Calculated properties

Calculations on W2SiGe3 [Amm2, No. 38] with DFT-PBEsol yield an E_f of 0.12 eV atom⁻¹.
Calculations on Sc4As3Se [Pm-3m, No. 221] with DFT-PBEsol yield an E_f of -1.53 eV atom⁻¹.
With r2SCAN+D3(BJ), we obtain for Au2In3 [P6_3/mmc, No. 194] (remark: doubtful: it includes the strain energy of another functional's geometry) an E_f of -0.28 eV atom⁻¹.
Calculations on Ba6ZnIn3Ge4 [C2, No. 5] with DFT-HSE06 (remark: doubtful: it includes the strain energy of another functional's geometry) yield an E_f of -0.56 eV atom⁻¹.
Calculations on a free-standing 2D crystal of HfPt4S4Se6 [Cm, No. 8] (1 layer) with r2SCAN+D3(BJ) yield an E_f of -0.58 eV atom⁻¹.
With DFT (LDA), we obtain for Ti3RhCo8 [P2/m, No. 10] (remark: doubtful: it includes the strain energy of another functional's geometry) an E_f of -0.32 eV atom⁻¹.
With DFT (LDA), we obtain for MgCd2ZnTeS3 [Cm] (remark: doubtful: it includes the strain energy of another functional's geometry) an E_f of -0.77 eV atom⁻¹.
With DFT-PBEsol, we obtain for Ba2Si3 [Cmcm, No. 63] an E_f of -0.46 eV atom⁻¹.
With DFT (LDA), we obtain for Al2Si2SO5 [Cm, No. 8] an E_f of -2.68 eV atom⁻¹.
Calculations on Ni3Sn2Sb2 [Cm, No. 8] with DFT-HSE06 (remark: doubtful: it includes the strain energy of another functional's geometry) yield an E_f of -0.25 eV atom⁻¹.
With optB88-vdW, we obtain for Zr3Pd2Al [P4/mmm, No. 123] (remark: doubtful: it includes the strain energy of another functional's geometry) an E_f of -0.56 eV atom⁻¹.
With AM05, we obtain for HfNb2Sb [Cmcm, No. 63] (remark: doubtful: it includes the strain energy of another functional's geometry) an E_f of -0.29 eV atom⁻¹.
Calculations on stannite Cu2HgSnSe4 [I-42m] with DFT (LDA) (remark: doubtful: it includes the strain energy of another functional's geometry) yield an E_f of -0.24 eV atom⁻¹.
With BEEF-vdW, we obtain for BaIrP [Cmce, No. 64] (remark: doubtful: it includes the strain energy of another functional's geometry) an E_f of -0.94 eV atom⁻¹.
Calculations on BaBi2O6 [P-31m, No. 162] with mBEEF (remark: doubtful: it includes the strain energy of another functional's geometry) yield an E_f of -1.58 eV atom⁻¹.
Calculations on Ga4B2N4AsP [Cm, No. 8] with r2SCAN+rVV10 yield an E_f of -0.49 eV atom⁻¹.
Calculations on SrRhBi [P21/m] with DFT-r2SCAN yield an E_f of -0.60 eV atom⁻¹.
Calculations on Ta3TeS [Cmcm, No. 63] with r2SCAN+D3(BJ) yield an E_f of -0.53 eV atom⁻¹.
Calculations on Pt2TeSe3 [Pmc2_1, No. 26] with DFT-PBEsol yield an E_f of -0.36 eV atom⁻¹.
With DFT-PBEsol, we obtain for FeCu3PtPd4 [Fmm2, No. 42] an E_f of -0.10 eV atom⁻¹.
Calculations on CeCu2In [Fm-3m] with DFT-r2SCAN (remark: doubtful: it includes the strain energy of another functional's geometry) yield an E_f of -0.28 eV atom⁻¹.
With DFT-PBEsol, we obtain for PtCoRh4Al6 [Amm2, No. 38] an E_f of -0.97 eV atom⁻¹.
Calculations on Li2SiS3 [Cmc21] with PET-OMAD-S (machine-learned potential) yield an E_f of -1.08 eV atom⁻¹.
With DFT-HSE06, we obtain for CdHg3Ge2Te8 [C2, No. 5] an E_f of -0.22 eV atom⁻¹.
Calculations on PdRh2PtAg2 [C2/m, No. 12] with DFT-HSE06 yield an E_f of 0.11 eV atom⁻¹.
With PET-MAD-S 1.6 (machine-learned potential), we obtain for CuAlSSe [Ama2] an E_f of -0.81 eV atom⁻¹.
Calculations on K4AuCuAs2 [C2/m, No. 12] with vdW-DF-C09 yield an E_f of -0.47 eV atom⁻¹.
Calculations on Zr2ZnIn [I4/mmm, No. 139] with DFT (LDA) (remark: doubtful: it includes the strain energy of another functional's geometry) yield an E_f of -0.33 eV atom⁻¹.
With DFT-HSE06, we obtain for SrScCuTe3 [Cmcm] an E_f of -1.33 eV atom⁻¹.
Calculations on Ni6Cu2SnPb11 [Pm, No. 6] with DFT (LDA) (remark: doubtful: it includes the strain energy of another functional's geometry) yield an E_f of 0.19 eV atom⁻¹.
With DFT-PBEsol, we obtain for Co2Zr3Ge4 [C2/m, No. 12] an E_f of -0.72 eV atom⁻¹.
With PET-MAD-S 1.6 (machine-learned potential), we obtain for RbLiPdF6 [P312, No. 149] an E_f of -2.32 eV atom⁻¹.